Simulation summary

Within r2SCAN+rVV10, an S atom (bonded to O and 2 Cl, and to Ir of the surface) of intact adsorbed SOCl2 on Ir(111), with a quarter layer of O in fcc hollows (2×2) (coverage 0.98 per nm²) (remark: at best metastable, as a reacted form is lower) is found to have a r(S-O) of 1.44 Å, a distance from S to its nearest bonded Cl neighbour of 2.10 Å, a S-Cl bond length (max) of 2.11 Å, a S(adsorbate)-Ir(surface) bond distance of 2.18 Å and a height above the topmost non-hydrogen atom of the adsorbate-free surface of 1.1 Å.
the Ga2In≡As• dangling-bond center near the Al₂O₃/In₀.₅Ga₀.₅As(110) interface (1.0 Å into the In0.5Ga0.5As from interface 1, the upper (110) face of In0.5Ga0.5As against Al2O3, total charge 0, reaction: As• + HCl → As-Cl + H) was studied in HSE06 (remark: one path at one site in one model; may include a change elsewhere in the stack; not checked against measurements), where its reaction energy for infinitely separated reactants and products equals 1.80 eV.
Within r2SCAN+rVV10, the band of the O-H stretch of weakly hydrogen-bonded OH bonded to two Hf (one mode per cell) at the reacting site after the step O-H* + SiH3(NSi2H6) → O-SiH3* + disilazane on hydroxylated (-111) surface of monoclinic HfO₂ with 2.3 terminal OH/nm² and 2.3 bridging OH/nm² (1.3 nm² cell) (remark: such values missed their lab check in r2SCAN+rVV10; the product may have lower forms) is found to have a harmonic frequency of 3599 cm^-1 and a harmonic vibrational frequency upon H-to-D isotopic substitution of 2621 cm^-1.
the decomposition of surface-bound RuOF₄ to surface-bound RuOF₃ and F on Ru(0001) with 4.9 coadsorbed C₂H₅ per nm² (1.02 nm² cell) was studied in r2SCAN+rVV10//rev-vdW-DF2 (remark: the same calculation in rev-vdW-DF2 missed its lab check on clean surfaces' barriers; the layer has a lower arrangement that the search missed; the layer rearranges into a higher form than its reference, and a lower one may exist; the search may have missed a lower arrangement of the layer; the barrier may be far too high, as the top wasn't joined to the reactant; any barrier to entering the layer is left out; no saddle, as the path falls straight to the products), where its E_max of the proposed path vs. gas-phase reactant equals -5.02 eV.